Simulation summary

We ran LAK on r2SCAN geometries on an O atom (neighbours In at 2.02 Å (which has 5 O), In at 2.13 Å (6 O), In at 2.16 Å (5 O), In at 2.51 Å (5 O); 2.73 Å from the defect) at an O vacancy holding one H (charge +1; as H on metal; the missing O was bonded to 2 In, 1 Ga and 1 Zn; nearest metals Ga at 1.8 Å, Zn at 2.1 Å, In at 2.2 Å, In at 2.5 Å and In at 3.4 Å) in amorphous In-Ga-Zn oxide (In:Ga:Zn = 3:2:1) (remark: such values missed their lab check; a learned potential made the glass) and found that its oxygen-17 quadrupolar coupling C_Q is 2.55 MHz and its asymmetry parameter of the nuclear quadrupole interaction is 0.71. When an O atom (bonded to 3 In and 1 Ga; 2.84 Å from the defect) at an O vacancy holding one H (charge -1; as H on metal; the missing O was bonded to 2 In and 1 Ga; nearest metals Ga at 1.9 Å, In at 2.1 Å, In at 2.3 Å, In at 3.2 Å and Ga at 3.3 Å) in amorphous oxide of In and Ga in the atomic ratio 2:1 is calculated with LAK on r2SCAN geometries (remark: such values missed their lab check; a learned potential made the glass; metals trap two of the electrons, and in HSE06 such forms are almost never as stable as charge +1), the oxygen-17 quadrupolar coupling C_Q is -0.97 MHz.